## Hf(NMe2)4 adsorbed on Pt(111), with a quarter layer of O in fcc hollows (2×2), not dissociated, surface concentration 0.94E14 cm-2
r²SCAN+rVV10 results
remark: partly dissociated, with a bond stretched by over 18%; at best metastable, as a reacted form is lower in r2SCAN+rVV10; a bond of the surface opens
shortest bond from adsorbate N to surface Pt: 2.09 Å
shortest bond from adsorbate Hf to surface O: 1.91 Å
largest change in Hf-N bond length on adsorption: 0.400 Å
largest change in C-N bond length on adsorption: 0.040 Å
largest change in C-H bond length on adsorption: -0.015 Å